DFT results

1. Mg2HgZnSe4 in I-42m: an optimally tuned hybrid (PBE-based) tuned short-range exact-exchange mixing parameter 37.7 %, spread of the Wannier function used for tuning 2.39 Å²
2. AgReO₄ in I4₁/a: an optimally tuned hybrid (PBE-based) tuned short-range exact-exchange mixing parameter 41.7 %, spread of the Wannier function used for tuning 0.78 Å²
3. CaMg₂As₂ in P3̄m1: an optimally tuned hybrid (PBE-based) tuned short-range exact-exchange mixing parameter 30.6 %, spread of the Wannier function used for tuning 3.22 Å²
4. Sr₃(BO₃)₂ in R3̄c: an optimally tuned hybrid (PBE-based) tuned short-range exact-exchange mixing parameter 32.9 %, spread of the Wannier function used for tuning 1.08 Å²